First-principles data

At the r²SCAN with a full core hole level, an O atom (neighbours Ga at 1.83 Å (which has 4 O), Ga at 1.87 Å (4 O), Ga at 1.92 Å (5 O)) in amorphous Ga2O3 (defect-free, quenched sample 2, 1 eV broadening, energy scale calibrated to ZnO's measured peak) (remark: not checked against measurements; a learned potential made the glass) shows a peak cross-section of the O K-edge absorption (1st of 4 peaks) of 1.01 Mb, a peak cross-section of the O K-edge absorption (2nd of 4 peaks) of 0.92 Mb, a peak cross-section of the O K-edge absorption (3rd of 4 peaks) of 0.76 Mb and a peak cross-section of the O K-edge absorption (4th of 4 peaks) of 0.76 Mb. According to PBE0-D3(BJ), the gas-phase reaction NH2Br → NHBr + H has a N-H distance to the leaving ligand in the reactant of 1.016 Å, a total Wiberg-Mayer bond order to the leaving ligand of 0.88, a relaxed force constant of the bond that breaks of 685 N/m, a Bader charge on the leaving ligand in the reactant of 0.39 e and an electronic dissociation energy to unrelaxed fragments of 411 kJ/mol. At the r2SCAN meta-GGA level, In2O3 (Ia-3) with Si on 3.12% of the In sites (9.5×10²⁰ cm⁻³) (periodic array of neutral dopants, site beside 6 O, at the undoped r2SCAN lattice, site symmetry -3) (remark: not checked against measurements; another form is close in energy, and other methods may prefer it) shows a mean nearest-neighbor distance of Si of 1.862 Å, a displacement of Si from the lattice site of 0.00 Å, a mean nearest-neighbor distance of the replaced atom in the undoped host of 2.183 Å, a mean linear lattice strain if the cell were freed of -0.357 %, a linear lattice strain per dopant density of -3.74 Å³ and a theoretical change in the band gap from the dopants' lattice strain alone of 0.061 eV. According to r²SCAN+rVV10, a C atom (in C3H8ClOSi; bonded to 2 H, C and Si) of the adsorbed product of the step O-Si(nPr)Cl2* + H2O → O-Si(nPr)Cl(OH)* + HCl (earlier: Si(nPr)Cl3 binds at O-H and loses Cl as HCl) on α-cristobalite SiO₂(101) slab with single (Q3) silanols at a coverage of 4.9 nm⁻² (adsorbate coverage of 0.61 per nm²) (remark: the product may have lower forms) has a shortest bond length C-H of 1.09 Å, a longest bond length C-H of 1.10 Å, a bond length C-C of 1.54 Å, a bond length C-Si of 1.84 Å and a height above the adsorbate-free surface's top heavy atom of 2.2 Å. According to LAK on r²SCAN geometries, an In atom (neighbours O at 2.08, 2.10, 2.11, 2.17, 2.24 and 2.31 Å; nearest metal Ga at 3.09 Å; 4.02 Å from the defect) at an O vacancy (charge +1; the missing O was bonded to 2 In and 1 Ga; nearest metals In at 2.1 Å, In at 2.2 Å, Ga at 3.0 Å, In at 3.2 Å and Ga at 3.5 Å) in amorphous InGaZnO₄ (remark: a learned potential made the glass; it may ionize in a larger cell; this form is never the stable one in HSE06) has a net s spin on the atom (in its PAW sphere) of 0.003 electrons, a net p spin on the atom (in its PAW sphere) of 0.002 electrons and a net d spin on the atom (in its PAW sphere) of 0.001 electrons. According to optB88-vdW//rev-vdW-DF2, the surface step Ti(CH₃)Br₃* + H* ⟶ TiBr₃* + CH₄* on Al₃Ti(110) terminated by Al (remark: the same calculation in rev-vdW-DF2 missed its lab check) has an activation barrier from the separately adsorbed reactants of 0.94 eV. According to harmonic transition-state theory on optB88-vdW//rev-vdW-DF2, loss of one Cl atom from adsorbed AlH₂Cl to the surface, forming AlH₂* and Cl*, on Al-terminated CuAl₂(001) (θ phase) (remark: the same calculation in rev-vdW-DF2 missed its lab check on barriers) has a log10 of the forward rate constant in s⁻¹ (200 °C) of 11.0, a log10 of the forward rate constant in s⁻¹ (300 °C) of 11.3, a log10 of the forward rate constant in s⁻¹ (400 °C) of 11.5, a log10 of the backward rate constant in s⁻¹ (300 °C, per site at unit coverages) of 10.8 and a log10 of the reaction probability per collision from the gas (300 °C) of 0.0. According to transition-state theory on ωB97M(2)//PBE0-D3(BJ), the gas-phase reaction Hf(NMe2)3(OiPr) → Hf(NMe2)3(OH) + propene (remark: not checked against measurements) has a log10 of the high-pressure rate constant in s⁻¹ (200 °C) of -16.6, a log10 of the high-pressure rate constant in s⁻¹ (300 °C) of -11.3 and a log10 of the high-pressure rate constant in s⁻¹ (400 °C) of -7.6. At the scalar-relativistic MP2 level, the Si + Ga system (two neutral atoms in free space) (ΔE = E_pair − ΣE_atom, lowest electronic state identified) (remark: not checked against measurements) shows an interaction energy (2 Å apart) of -1.471 eV and an interaction energy (2.2 Å apart) of -2.249 eV. According to CCSD(T)//ωB97X-D3(BJ), homolytic cleavage of the Zr–H bond in gaseous ZrH (remark: not checked against measurements; a ground state's spin is unsure; an atom's spin-orbit lowering may be too small) has a bond dissociation energy at 0 K of 2.35 eV. According to r²SCAN+rVV10, MoCl5 adsorbed on a full inhibitor layer of butyl(dimethylamino)dimethylsilane (bound by SiMe2(nBu)(NMe2) → SiC8H20N* + ½ H2; 2.0 per nm²), less one molecule per cell, on clean Mo(110) surface (supercell area of 1.54 nm²) (remark: not checked against measurements) has a molecular adsorption energy (negative if bound) of -6.77 eV. According to RPA@PBEsol//r²SCAN+rVV10, H2S adsorbed on amorphous HfO2 with 6.7 F per nm² (coverage 0.84 per nm², intact) (remark: not checked against measurements; one small patch, and a learned potential made the glass; the surface is metastable, as it has a lower form) has an adsorption energy (negative if bound) of -0.78 eV. At the DD-r²SCAN level, the (Siᵢ–In_Si) defect complex in diamond cubic silicon (global-minimum configuration found for each charge state) shows a lowest principal value of the elastic dipole (positive if it expands the crystal) (charge +1, Fermi level at the valence band top) of 9.5 eV, a middle principal value of the elastic dipole (positive if it expands the crystal) (charge +1, Fermi level at the valence band top) of 9.5 eV and a highest principal value of the elastic dipole (positive if it expands the crystal) (charge +1, Fermi level at the valence band top) of 19.4 eV. At the LAK on r²SCAN geometries level, an O atom (neighbours Zn at 1.91 Å (which has 4 O), Zn at 1.97 Å (4 O), Zn at 1.99 Å (4 O), Zn at 2.00 Å (4 O); 2.66 Å from the defect) at interstitial H (charge 0; as H on metal; nearest metals Zn at 1.8 Å, Zn at 1.8 Å, Zn at 2.6 Å, Zn at 2.7 Å and Zn at 3.1 Å) in amorphous Ga-Zn oxide (Ga:Zn = 1:5) (remark: a learned potential made the glass; the structure isn't a minimum in HSE06; this form is never the stable one in HSE06) shows an isotropic ¹⁷O hyperfine coupling of -18.1 MHz, a principal ¹⁷O hyperfine value (smallest in size) of -5.9 MHz, a principal ¹⁷O hyperfine value (middle in size) of -6.1 MHz and a principal ¹⁷O hyperfine value (largest in size) of -42.2 MHz. According to r2SCAN meta-GGA, a freestanding [001]-oriented nanowire, 1 nm in diameter, of titanium disilicide (Fddd, no. 70) (a < b < c setting, 48 atoms per wire unit cell, composition Ti₁₆Si₃₂) (remark: this method missed its lab check on elements' work functions; partly reconstructed from the ideal cut; magnetic here, unlike the bulk, perhaps spuriously) has a work function of 4.15 eV. At the harmonic transition-state theory on r²SCAN+rVV10//rev-vdW-DF2 level, the reaction MoO2Br2* + SiCl3* → MoO2Br* + SiBrCl3* on Si-terminated Mo3Si(110) (remark: the same calculation in rev-vdW-DF2 missed its lab check on barriers) shows a log10 of the forward rate constant in s⁻¹ (200 °C, per site at unit coverages) of -0.1, a log10 of the forward rate constant in s⁻¹ (300 °C, per site at unit coverages) of 2.4 and a log10 of the forward rate constant in s⁻¹ (400 °C, per site at unit coverages) of 4.1. At the ωB97M-V//r²SCAN+rVV10 level, the reaction Ru(tmm)(CO)3 → Ru(tmm)(CO)2* + CO (Ru(tmm)(CO)3 = tricarbonyl(trimethylenemethane)ruthenium) on amorphous Al₂O₃ surface with 7.2 F atoms per nm² (supercell area of 1.11 nm²) (remark: not checked against measurements; one patch of a glass that a learned potential made; the slab has a lower form) shows a reaction energy (from the separated reactants to the adsorbed products) of 0.17 eV, a reaction energy (from the separated reactants to the separated products) of 0.34 eV and a desorption energy of the gaseous product of 0.17 eV. According to PBE0-D3(BJ) on r²SCAN+rVV10 geometries, one CO molecule in amorphous SiBCN with 8% H (modelled as Si28B24N54C8H10) (remark: not checked against measurements; the glass is a bond-switching model; for the intact gas, which may also react with the glass; may be too low, as a cell with no path isn't counted; in some cells counted from a lower form of the glass) has a barrier to diffusion (highest point of the easiest path through the glass, relative to the lowest site, median over 4 cells) of 1.39 eV. According to PBEsol on r²SCAN+rVV10 geometries, TiO₂ (structure type: anatase) ((100) film at -1% biaxial strain, space group Imma, the ideal anatase cell's axes) (remark: not checked against measurements) has a mean Born effective charge of Ti along a of 6.44 e, a mean Born effective charge of Ti along b of 6.70 e, a mean Born effective charge of Ti along c of 5.71 e, a mean Born effective charge of O along a of -3.22 e, a mean Born effective charge of O along b of -3.35 e and a mean Born effective charge of O along c of -2.86 e. According to r²SCAN with semicore states, an O atom (bonded to 2 In and 2 Zn at 1.95 to 2.08 Å) in non-crystalline In-Zn oxide of metal composition In:Zn = 1:3 (melt-quench model no. 3, without defects) (remark: such values missed their lab check; a learned potential made the glass) has a quadrupole coupling C_Q of ¹⁷O of 3.52 MHz. According to PBEsol on HSE06 geometries, the point defect Wᵢ in 4H-silicon carbide (4H polytype, charge +1, spin 1/2, about C3v symmetry, nucleus: C with 4 Si at 1.88 to 1.89 Å, 5.06 Å from the atom with the most spin, mean of 3 alike) has an isotropic ¹³C hyperfine coupling a of 8.66 MHz, an axial ¹³C hyperfine coupling b (A∥ = a + 2b) of 0.66 MHz and a net spin on the atom (in its Voronoi cell) of 0.006 electrons. At the transition-state theory on optB88-vdW//r²SCAN+rVV10 level, the reaction O-[C6H11]* + HfCl4 → O-HfCl3* + [C6H11]Cl at a full inhibitor layer of 3-hexyne (bound by hexyne + H* → C6H11*; 2.8 per nm²), less one molecule per cell, on Cu2O(100) with 5.6 bridging OH per nm² (a model of copper's native oxide) (1.43 nm² cell, gas at 10 Pa) (remark: not checked against measurements; a higher saddle may lie on the way; a surface atom is drawn up, over an unknown barrier; an unconfirmed saddle; other bonds change too; with estimated vibrations) shows a log10 of the net rate per site in s⁻¹, ignoring competing reactions (150 °C) of -26.7, a log10 of the net rate per site in s⁻¹, ignoring competing reactions (250 °C) of -20.4 and a log10 of the net rate per site in s⁻¹, ignoring competing reactions (350 °C) of -17.1. According to transition-state theory on HSE06-D3(BJ)//r²SCAN+rVV10, the reaction O-H* + SiMe3(NMe2) → O-SiMe3* + HNMe2 (SiMe3(NMe2) = (dimethylamino)trimethylsilane) on Si0.5Ge0.5(100), with OH on each dimer's Si and H on its Ge, on alternate sides of the row (supercell area 1.22 nm², p_gas = 10 Pa) (remark: r2SCAN+rVV10 missed its lab check on sticking probabilities; one random arrangement of the alloy) has a Arrhenius activation energy of the reaction from the adsorbed state (250 °C) of 0.59 eV, a log10 of the rate constant of the reaction from the adsorbed state in s⁻¹ (250 °C) of 6.0, a log10 of the reverse rate constant in s⁻¹ (250 °C) of 0.1 and a log10 of the reaction probability per collision (250 °C) of -4.3. According to r²SCAN+rVV10, a polar o-phase (Pca21) Hf₀.₅Zr₀.₅O₂ (001) film with 12 layers of metal ions and vacuum on both sides (bulk polarization along c, layer-by-layer Hf/Zr ordering, no adsorbates, face labels follow the as-cut polarization) (remark: not checked against measurements; the film left that phase as it relaxed, and what it became depends on the search) has a spacing between cation layers 7 and 8 (counted from the polarization's positive face) of 2.648 Å, a spacing between cation layers 8 and 9 (counted from the polarization's positive face) of 2.634 Å, a spacing between cation layers 9 and 10 (counted from the polarization's positive face) of 2.642 Å, a spacing between cation layers 10 and 11 (counted from the polarization's positive face) of 2.633 Å and a spacing between cation layers 11 and 12 (counted from the polarization's positive face) of 2.658 Å. At the r²SCAN+rVV10 level, GaN (wurtzite), Sc content 33.3% of cation sites ((0001) film, 0% biaxial strain, one Ga₃₂Sc₁₆N₄₈ SQS, lowest-barrier unconstrained switching path found, 48 f.u.) (remark: not checked against measurements) shows a switching barrier of 87.6 meV per formula unit. According to rev-vdW-DF2, NiAl(100) slab with Al termination and an adsorbed layer of Al atoms (A = 1.0 nm²) has a work function (8.0 per nm²) of 4.37 eV, a mean Bader charge per adsorbate (8.0 per nm²) of -0.01 e, a work function (12.1 per nm²) of 4.59 eV, a mean Bader charge per adsorbate (12.1 per nm²) of 0.01 e, a work function (14.1 per nm²) of 4.31 eV and a mean Bader charge per adsorbate (14.1 per nm²) of 0.02 e. At the harmonic transition-state theory on rev-vdW-DF2 level, the loss of CH₃* from Al(CH₃)* to leave Al* on the Ru(101̄5) facet (remark: this method missed its lab check on barriers) shows a log10 of the forward rate constant in s⁻¹ (200 °C) of 10.5, a log10 of the forward rate constant in s⁻¹ (300 °C) of 10.7, a log10 of the forward rate constant in s⁻¹ (400 °C) of 10.8 and a log10 of the backward rate constant in s⁻¹ (300 °C, per site at unit coverages) of 8.4. According to PBE0-D3(BJ)//ωB97X-D3(BJ), the gas-phase dissociative electron attachment e⁻ + AsH(tBu) → AsH + tBu⁻ (remark: not checked against measurements) has a thermochemical threshold energy at 0 K of 2.39 eV. At the r²SCAN-D4//ωB97X-D3(BJ) level, the gas-phase dissociative electron attachment e⁻ + Sn(NEtMe)3 → Sn(NEtMe)2 + NEtMe⁻ (remark: not checked against measurements) shows a thermochemical threshold energy at 0 K of 0.26 eV. At the B3LYP-D4/C-PCM with no outer waters level, [YF₄(H₂O)₃]- (solvent: water) (distorted capped trigonal prismatic, singlet) shows a O-H bond length of the most positive H of 0.970 Å, a zero-point energy of 201.7 kJ/mol and a coordination number of Y of 7. According to r2SCAN meta-GGA, the Cu surface vacancy on C2/m CuAl(201̄) with Al/Cu termination (ideal cut, cell with β = 125°) (remark: not checked against measurements; a lower form of the defect may exist; another, rearranged cut of this plane is lower; this ideal face wouldn't be stable in equilibrium) has an effective formation energy (against the bulk, stoichiometric crystal at 300 °C) of 0.29 eV. At the PBE0-D3(BJ)//ωB97X-D3(BJ) level, the gas-phase dissociative electron attachment e⁻ + PhNHMe → C6H6N⁻ (SMILES [NH]c1ccccc1) + CH3 (parent molecule: N-methylaniline) (remark: not checked against measurements) shows a thermochemical threshold energy at 0 K of 1.54 eV.